DFT results

InGaZnO4 quenched into the amorphous state at 270 K ps⁻¹, O atom (neighbours Zn at 1.99 Å (which has 4 O), In at 2.03 Å (4 O), In at 2.09 Å (6 O)), defect-free, quenched sample 7, 1 eV broadening, energy scale calibrated to ZnO's measured peak by r²SCAN with half a core hole (remark: not checked against measurements; a learned potential made the glass) -> O K-edge XANES peak height (absolute cross section, peak 1 of 2) 1.14 Mb, O K-edge absorption cross section at the 2nd of 2 peaks 0.98 Mb
amorphous Ga-Zn oxide (Ga:Zn = 2:1), O atom (neighbours Ga at 1.89 Å (which has 4 O), Ga at 1.91 Å (4 O), Ga at 1.96 Å (5 O); 2.47 Å from the defect) at an O vacancy (charge +2; the missing O was bonded to 3 Ga; nearest metals Ga at 2.2 Å, Ga at 2.2 Å, Ga at 2.8 Å, Ga at 3.3 Å and Zn at 3.4 Å), 1 eV broadening, energy scale calibrated to ZnO's measured peak by r²SCAN with half a core hole (remark: not checked against measurements; a learned potential made the glass; includes a lasting rearrangement of the glass) -> O K-edge XANES peak height (absolute cross section, peak 1 of 3) 1.02 Mb, O K-edge absorption cross section at the 2nd of 3 peaks 0.97 Mb, O K-edge absorption cross section at the 3rd of 3 peaks 0.87 Mb